## aqueous [Sn(C2H7O7P2)(H2O)4]⁺ ion, roughly square pyramidal, singlet, ligand bound by 1 phosphoryl O, protonated at alcohol O and phosphoryl O ×3; ligand, in any protonation state: 1-hydroxyethane-1,1-diphosphonate
ωB97M-V/SMD//B3LYP-D4 with no outer waters results
IAO partial charge of Sn: 1.19 e
q(1-hydroxyethane-1,1-diphosphonate), IAO: -0.65 e
⟨q_IAO⟩ of the H₂O ligands: 0.11 e
IAO charge on the most positive H: 0.447 e